DFT results

formula, system, functional, remark, result
CH2C(CH)CH2 adsorbate on Ru(0001), -, optB88-vdW//rev-vdW-DF2, the same calculation in rev-vdW-DF2 missed its lab check, formation energy relative to CH4(g) and H2(g) 3.04 eV
RuCl(CO) adsorbed on the Al-terminated RuAl(100) surface pre-covered by 5.6 I nm⁻², A = 1.07 nm², optB88-vdW//rev-vdW-DF2, the same calculation in rev-vdW-DF2 missed its lab check on clean surfaces, "ΔE_form, energy zero set by solid Ru and CH4, H2O, HCl and H2 gases 0.70 eV; ΔE_ads relative to the clean surface (positive = weaker adsorption) 0.77 eV"